Formula  Space group  Case  Method  Result
Fe6GeSi  P4/mmm  neutral Si vacancy, 32-atom cell  PBEsol+DMFT  largest lasting moment of a d shell in the paramagnet 1.912 μB; largest instantaneous moment of a d shell 2.389 μB
KRhTe2  P-3m1, trigonal  -  DFT-PBEsol  elastic constant C13 26.51 GPa; elastic constant C33 60.05 GPa; elastic constant C44 22.10 GPa; Poisson's ratio (Hill average) 0.267; longitudinal speed of sound in a polycrystal 3.653 km/s; transverse speed of sound in a polycrystal 2.060 km/s